Relaxed structures from a DFT study of the reaction MoOCl4* → MoCl4* + O* on Si-terminated tetragonal MoSi2(112) precovered with 7.3 H per nm²

They can include metastable forms and reference structures, such as a clean host or a free molecule. Learned potentials proposed many of the starting structures, and made any amorphous part.

A slab (H9Mo24Si60), relaxed in rev-vdW-DF2 with the first 48 atoms held:
93
Lattice="12.8556 0 0 -3.222 9.6417 0 0 0 25" pbc="T T F"
Si 3.178 3.18 6
Si 9.606 3.18 6
Si -0.039 6.394 6
Si 6.389 6.394 6
Si 3.172 9.608 6
Si 9.6 9.608 6
Si 5.609 2.397 6.673
Si 12.036 2.397 6.673
Si 2.392 5.611 6.673
Si 8.82 5.611 6.673
Si -0.825 8.825 6.673
Si 5.603 8.825 6.673
Mo 1.581 1.583 7.321
Mo 8.009 1.583 7.321
Mo 4.793 4.797 7.321
Mo 11.22 4.797 7.321
Mo 1.576 8.011 7.321
Mo 8.004 8.011 7.321
Si 3.982 0.769 7.968
Si 10.41 0.769 7.968
Si 0.765 3.983 7.968
Si 7.193 3.983 7.968
Si 3.977 7.197 7.968
Si 10.404 7.197 7.968
Si 3.196 3.199 8.641
Si 9.624 3.199 8.641
Si -0.02 6.413 8.641
Si 6.407 6.413 8.641
Si 3.191 9.627 8.641
Si 9.619 9.627 8.641
Mo 5.597 2.385 9.289
Mo 12.024 2.385 9.289
Mo 2.38 5.599 9.289
Mo 8.808 5.599 9.289
Mo -0.836 8.813 9.289
Mo 5.591 8.813 9.289
Si 1.57 1.571 9.937
Si 7.997 1.571 9.937
Si 4.781 4.785 9.937
Si 11.209 4.785 9.937
Si 1.564 7.999 9.937
Si 7.992 7.999 9.937
Si 4 0.787 10.609
Si 10.428 0.787 10.609
Si 0.784 4.001 10.609
Si 7.212 4.001 10.609
Si 3.995 7.215 10.609
Si 10.423 7.215 10.609
Mo 3.192 3.182 11.286
Mo 9.602 3.195 11.293
Mo -0.038 6.403 11.282
Mo 6.397 6.41 11.294
Mo 3.176 9.619 11.293
Mo 9.61 9.614 11.318
Si -0.769 8.783 11.802
Si 5.608 2.402 11.874
Si 12.038 2.387 11.863
Si 2.395 5.622 11.87
Si 8.815 5.611 11.88
Si 5.598 8.83 11.881
Si 7.989 1.604 12.719
Si 1.56 1.66 12.658
Si 4.778 4.811 12.747
Si 11.201 4.841 12.692
Si 7.983 8.021 12.716
Si 1.572 8.014 12.77
Mo 4.03 0.806 13.213
Mo 10.423 0.82 13.23
Mo 0.807 4.027 13.159
Mo 7.214 4.015 13.213
Mo -2.415 7.229 13.233
Mo 4.009 7.221 13.211
Si 6.377 0.022 13.86
Si 12.662 0.004 13.922
Si 3.142 3.245 13.864
Si 9.522 3.247 13.877
Si -0.054 6.414 13.868
Si 6.356 6.449 13.863
Si -1.143 9.28 14.126
Si 11.841 2.853 14.316
Si 5.426 2.689 14.504
Si 2.242 5.857 14.501
Si 8.64 5.898 14.508
Si 5.415 9.094 14.514
H 3.422 0.357 14.941
H 9.954 0.721 14.926
H 6.845 3.86 14.925
H 3.659 7.059 14.926
H 10.1 7.051 14.948
H 5.403 2.532 15.999
H 2.218 5.711 15.997
H 8.618 5.732 16
H 5.423 8.912 16.004
